Computed values

crystal, space group, method, result
SrCaSi3, #63, DFT (r2SCAN), spectral reflectance R(λ) at 450 nm 36 %; spectral reflectance R(λ) at 550 nm 22 %; spectral reflectance R(λ) at 633 nm 32 %; spectral reflectance R(λ) at 650 nm 35 %
CaLaAsS, #160, r2SCAN+rVV10, elastic stiffness C11 116 GPa; elastic stiffness C12 34.9 GPa; elastic stiffness C13 40.0 GPa; elastic stiffness C33 95.3 GPa; elastic stiffness C44 45.5 GPa; elastic stiffness C14 9.0 GPa
Fe2IrPd, #47, DFT (r2SCAN), 3d orbital population per Fe atom (occupied states) 6.5; occupied Fe 3d band center relative to the Fermi level -3.74 eV; 5d orbital population per Ir atom (occupied states) 8.1; occupied Ir 5d band center relative to the Fermi level -3.44 eV; 4d orbital population per Pd atom (occupied states) 9.3; occupied Pd 4d band center relative to the Fermi level -3.64 eV
PbFeO4, #13, r2SCAN+U, Fe–O nearest-neighbor distance 1.85 Å; Pb–O nearest-neighbor distance 2.14 Å
Li2AmO3, Cmmm, hybrid DFT (HSE06), computed E_gap 1.07 eV
NH4V(NH3)O(PO4), #4, r2SCAN+U+rVV10, site-averaged V spin moment (incl. induced contributions) 1 Bohr magnetons
Hf9Mo4S, #194, DFT (r2SCAN), 5d orbital population per Hf atom (occupied states) 3.0; occupied Hf 5d band center relative to the Fermi level -1.91 eV; 4d orbital population per Mo atom (occupied states) 5.3; occupied Mo 4d band center relative to the Fermi level -2.28 eV; 3p orbital population per S atom (occupied states) 4.5; occupied S 3p band center relative to the Fermi level -6.30 eV
CrCuAu6, P4/mmm, DFT (r2SCAN), average net Bader charge per Cr atom 1.01 e; average net Bader charge per Cu atom 0.41 e; average net Bader charge per Au atom -0.24 e